We ran WC on GaCoFeV (F4̄3m) (+0.8% uniaxial strain parallel to [001]) and found that its computed energy band gap is 0.00 eV.
When Sr₄OSe₃ (P4/mmm) is calculated with CAM-B3LYP, the computed energy band gap is 5.49 eV.
When 1T-PtS2 (P-3m1) is calculated with DD-r2SCANH, the computed energy band gap is 1.18 eV. Measurements on PtS2 (P-3m1) find a band gap of 0.95 eV (layer-type structure).
When PtRh₃Ca₂ (R3̄m) (at 5 gigapascals) is calculated with r²SCAN, the computed energy band gap is 0.00 eV.
We ran PBEsol+SOC on Ga₅CoDy (P4/mmm) and found that its computed energy band gap is 0.00 eV.
When Al₃Sc₉N₂ (P3̄m1) is calculated with TM, the computed energy band gap is 0.00 eV.
We ran PBEsol+DMFT on Cr₄CP₃ (C2) (at 4 gigapascals) and found that its computed energy band gap is 0.00 eV.
When VSn2 (Fddd) is calculated with PBEsol, the computed energy band gap is 0.00 eV.
When C₆H₆B₂F₂O₄ (P1̄) is calculated with ωB97X, the computed energy band gap is 9.10 eV.
We ran mBJ on coesite (SiO₂) (under biaxial strain of +1.6% in the (010) plane) and found that its computed energy band gap is 7.93 eV. Experimentally, unstrained SiO2 (phase not stated) has a band gap of 9.0 eV (300 K).
We ran WC on PbTiMg₂ (P4/mmm) (fixed Mg₂TiHg cell) and found that its computed energy band gap is 0.00 eV.
When AlCu₄Sc₅ (P4/mmm) is calculated with r2SCAN+SOC, the computed energy band gap is 0.00 eV.
When CrMo₅N₆ (C2/m) is calculated with HSE06, the computed energy band gap is 0.00 eV.
When PbMn₃ (P6₃/mmc) (at 2 gigapascals) is calculated with PBEsol+SOC, the computed energy band gap is 0.00 eV.
We ran PBEsol+DMFT on Ni₂TaIn (P4/mmm) and found that its computed energy band gap is 0.00 eV.
When FeNi₃ (P6₃/mmc) is calculated with PBEsol+DMFT, the computed energy band gap is 0.00 eV.